At the r2SCAN level, the recoil ejection of Cl from the surface of OH/H-terminated Si(100)-(2×1) (one of each per dimer, all OH on the same side of the row) after replacement of 1.7 OH per nm² by Cl (PKA: Cl with 1 Cl–Si bond to the surface, depth from topmost atom: 0.10 Å, direction: outward normal, cell: 1.18 nm², temperature: 0 K) shows a chlorine–silicon bond length to the surface before the kick of 2.10 angstrom and a net Bader charge of the kicked chlorine atom prior to recoil of -0.76 e.